Computed values

Compound  Case  Theory  Remark  ΔE_overall per atom removed [eV]
amorphous ZrF₄ (a-ZrF₄)  reaction Zr* + 4 F* + 3 Ga(NMe2)3(g) → Zr vacancy + ZrF(NMe2)3(g) + 3 GaF(NMe2)2(g) at a top Zr atom (originally bonded to 6 F), 1.39 nm² supercell  HSE06-D3(BJ)//r2SCAN+rVV10  r2SCAN+rVV10 missed its lab check on which materials etch; one site of one small amorphous model  4.04
β-ZrF₄ (1̄11) surface  reaction Zr* + 4 F* + 3 HNMe2(g) → Zr vacancy + ZrF(NMe2)3(g) + 3 HF(g) at a top Zr atom (originally bonded to 6 F), 1.80 nm² supercell  HSE06-D3(BJ)//r2SCAN+rVV10  r2SCAN+rVV10 missed its lab check on which materials etch  5.77